First-principles data

Within r2SCAN, the (32-53) twin boundary in hcp Zr (remark: a lower structure may exist; may depend on the cell's size) is found to have a d$_{min}$(Zr-Zr) of 2.80 angstrom.